DFT results

the reaction MoI* → Mo* + I* on Mo/Si-terminated tetragonal MoSi2(110) was studied in optB88-vdW//rev-vdW-DF2 (remark: the same calculation in rev-vdW-DF2 missed its lab check), where its barrier height from the adsorbed reactant to the transition state equals 0.69 eV.
the reaction Ni(CH2CHCH2)(Cp)* → Ni(Cp)* + CH2CHCH2* on Si-terminated NiSi2(111) precovered with 5.2 CH2CHCH2 per nm² (1.15 nm² cell) was studied in rev-vdW-DF2 (remark: this method missed its lab check on clean surfaces' barriers; the surface itself rearranges; the layer rearranges into a lower form than its reference; the barrier may be too high, as the path starts above the reactants' lowest state; counts from the reactant's rearranged layer; the top may be too high, as its layer is in a higher form than the reactant's; the search may have missed a lower arrangement of the layer; the path may rise further; a lower path may have been missed; only an estimate, as no saddle converged), where its barrier height from the adsorbed reactant to the transition state equals 3.80 eV.
the reaction AlCpCl* → Al(Cp)* + Cl* on Al/Cu-terminated η2-CuAl(001) (axes b < c < a) was studied in RPBE//rev-vdW-DF2, where its barrier height from the adsorbed reactant to the transition state equals 0.20 eV.
Within r2SCAN+rVV10//rev-vdW-DF2, formation of cyclo[C(CH3)CH2CH2CH2CH]* and H* from cyclo[C(CH3)CH2CH2CH2CH2]* on the Ir(100) facet (remark: the same calculation in rev-vdW-DF2 missed its lab check) is found to have a barrier height from the adsorbed reactant to the transition state of 0.21 eV.
Within rev-vdW-DF2, the reaction CH3OH* → CH2OH* + H* on Ru(0001) precovered with 1.9 chd per nm² (1.59 nm² cell, chd: 1,3-cyclohexadiene) (remark: this method missed its lab check on clean surfaces' barriers) is found to have a barrier height from the adsorbed reactant to the transition state of 0.82 eV and a reverse reaction barrier with respect to separately adsorbed products of 0.96 eV.
the reaction CHCCHCH2CHC* → CCHCH2CHC* + CH* on Pt(111) was studied in RPBE//rev-vdW-DF2 (remark: the saddle has no imaginary mode on a rigid slab), where its barrier height from the adsorbed reactant to the transition state equals 1.00 eV.
the reaction Si3H8* → SiH3SiH2* + SiH3* on Ru/Si-terminated CsCl-type RuSi(110) precovered with 7.2 Cl per nm² (in-plane cell area 0.97 nm²) was studied in rev-vdW-DF2 (remark: this method missed its lab check on clean surfaces' barriers; the surface itself rearranges; the layer rearranges into a higher form than its reference, and a lower one may exist; it may split as it lands; only an estimate, as no saddle converged), where its barrier height from the adsorbed reactant to the transition state equals 0.70 eV.
Zr(C2H5)F3* → Zr(C2H4)F3* + H* on the Al-terminated D0₂₃ ZrAl3(110) surface was studied in RPBE//rev-vdW-DF2 (remark: the barrier may be too low, as DFT didn't follow the whole path), where its barrier height from the adsorbed reactant to the transition state equals 0.46 eV.
the elementary step Si2H6* → SiH3SiH2* + H* on the Si-precovered (15.8 per nm²) Si-terminated PtSi(011) surface, axes b < a < c (in-plane cell area 1.58 nm²) was studied in r2SCAN+rVV10//rev-vdW-DF2 (remark: the same calculation in rev-vdW-DF2 missed its lab check on clean surfaces' barriers; the search may have missed a lower arrangement of the layer), where its barrier height from the adsorbed reactant to the transition state equals 0.65 eV and its transition-state energy relative to the gas-phase reactant equals 0.25 eV.
the reaction cyclo[CH(SiH)CHCHCHCH]* → (Cp)* + SiH* on Si-terminated Mo5Si3(110) was studied in r2SCAN+rVV10//rev-vdW-DF2 (remark: the same calculation in rev-vdW-DF2 missed its lab check), where its barrier height from the adsorbed reactant to the transition state equals 1.00 eV.
the reaction Ti(N(CH3)2)3(Cp)* → Ti(N(CH3)2)3* + (Cp)* on Si-terminated C54-TiSi2(111) precovered with 7.7 CH3 per nm² (in-plane cell area 1.82 nm²) was studied in optB88-vdW//rev-vdW-DF2 (remark: the same calculation in rev-vdW-DF2 missed its lab check on clean surfaces' barriers; the surface itself rearranges; an adsorbed state may be short-lived; only an estimate, as no saddle converged), where its barrier height from the adsorbed reactant to the transition state equals 2.12 eV.
Within RPBE//rev-vdW-DF2, the reaction Mo((CH3)3CN)2(HN(CH3)2)(NH)* → Mo((CH3)3CN)2(NH)* + HN(CH3)2* on Mo/N-terminated β-Mo2N(001) is found to have a barrier height from the adsorbed reactant to the transition state of 0.33 eV.
the reaction CH2CHCH2* → CH2CHCH* + H* on Rh(100) was studied in optB88-vdW//rev-vdW-DF2 (remark: the same calculation in rev-vdW-DF2 missed its lab check), where its barrier height from the adsorbed reactant to the transition state equals 0.44 eV.
the splitting of surface-bound (CH3)2NNH2 into surface-bound CH3N(CH2)NH2 and H on the molybdenum (110) surface already carrying 2.3 ethylcyclopentadienyl ligands per square nanometer (in-plane cell area 1.75 nm²) was studied in RPBE//rev-vdW-DF2 (remark: the reactant is unbound in this method, so this means little), where its barrier height from the adsorbed reactant to the transition state equals 1.61 eV.
Within r2SCAN+rVV10//rev-vdW-DF2, decomposition of adsorbed Al(CH3)ClF to adsorbed AlClF and adsorbed CH3 on Al/Ru-terminated RuAl(110) (remark: the same calculation in rev-vdW-DF2 missed its lab check; the slab's lower magnetic state isn't used) is found to have a barrier height from the adsorbed reactant to the transition state of 0.13 eV and a transition-state energy relative to the gas-phase reactant of -2.08 eV.
Within r2SCAN+rVV10//rev-vdW-DF2, the reaction Al(Me-amd)(C2H5)* → Al(C2H5)* + Me-amd* on Al/Cu-terminated θ-CuAl2(101) (Me-amd: N,N'-dimethylacetamidinate) (remark: the same calculation in rev-vdW-DF2 missed its lab check; DFT didn't follow the whole path) is found to have a barrier height from the adsorbed reactant to the transition state of 0.76 eV.
hydrogen loss from adsorbed SiH2CH2CHCH2 (SiH2CH2CHCH2* → SiHCH2CHCH2* + H*) on the Ni/Si-terminated NiSi(010) slab with bulk axes b < a < c was studied in RPBE//rev-vdW-DF2, where its barrier height from the adsorbed reactant to the transition state equals 0.24 eV.
bond scission in Ta(CH3)NCl2* to give TaNCl2* and CH3* on the N-terminated ε-TaN(10-11) slab was studied in optB88-vdW//rev-vdW-DF2 (remark: the same calculation in rev-vdW-DF2 missed its lab check; an earlier saddle may be higher), where its barrier height from the adsorbed reactant to the transition state equals 0.56 eV.
decomposition of adsorbed SiCl3CH3 to adsorbed CH3 and adsorbed SiCl3 on Si/Ti-terminated Ti5Si3(0001) was studied in optB88-vdW//rev-vdW-DF2 (remark: the same calculation in rev-vdW-DF2 missed its lab check; the program warned about an electronic state; only an estimate, as no saddle converged), where its barrier height from the adsorbed reactant to the transition state equals 0.27 eV and its transition-state energy relative to the gas-phase reactant equals -0.81 eV.
Within rev-vdW-DF2, SiClF3* → SiClF2* + F* on Si-terminated ZrSi2(021) (c < a < b) (remark: this method missed its lab check; the saddle is mainly another motion than the bond's breaking) is found to have a barrier height from the adsorbed reactant to the transition state of 0.35 eV and a transition-state energy relative to the gas-phase reactant of 0.10 eV.
Within RPBE//rev-vdW-DF2, scission of chemisorbed Ni(NO) into adsorbed Ni and adsorbed NO on Al-terminated NiAl(100) is found to have a barrier height from the adsorbed reactant to the transition state of 1.05 eV.
Within r2SCAN+rVV10//rev-vdW-DF2, Hf(NH2)Br2* → Hf(NH2)Br* + Br* on Hf/N-terminated HfN(100) (remark: the same calculation in rev-vdW-DF2 missed its lab check) is found to have a barrier height from the adsorbed reactant to the transition state of 0.23 eV.
the reaction AlH3(N(CH3)3)* → AlH2(N(CH3)3)* + H* on Al-terminated Al3Ti(110) precovered with 3.6 CH3CH(CH3)O per nm² (in-plane cell area 1.4 nm²) was studied in optB88-vdW//rev-vdW-DF2 (remark: the same calculation in rev-vdW-DF2 missed its lab check on clean surfaces' barriers; the layer rearranges into a higher form than its reference, and a lower one may exist), where its barrier height from the adsorbed reactant to the transition state equals 0.04 eV, its transition-state energy relative to the gas-phase reactant equals -0.75 eV and its transition-state energy relative to that on the clean surface, both referenced to the gas phase equals 0.52 eV.
Within rev-vdW-DF2, the reaction SiI* → I* + Si* on Co/Si-terminated CoSi2(110) (remark: this method missed its lab check) is found to have a barrier height from the adsorbed reactant to the transition state of 0.39 eV.
dissociation of adsorbed Al(Me-amd) into adsorbed Al and adsorbed Me-amd on Cu(111) (Me-amd: N,N'-dimethylacetamidinate) was studied in optB88-vdW//rev-vdW-DF2 (remark: the same calculation in rev-vdW-DF2 missed its lab check; DFT didn't follow the whole path), where its barrier height from the adsorbed reactant to the transition state equals 1.52 eV.
the reaction AlCl3* → AlCl2* + Cl* on Al/Co-terminated CoAl(110) precovered with 6.6 Cl per nm² (0.91 nm² cell) was studied in RPBE//rev-vdW-DF2 (remark: the layer rearranges into a higher form than its reference, and a lower one may exist; an adsorbed state may be short-lived; the saddle has no imaginary mode on a rigid slab; the reactant is unbound in this method, so this means little), where its barrier height from the adsorbed reactant to the transition state equals 0.75 eV.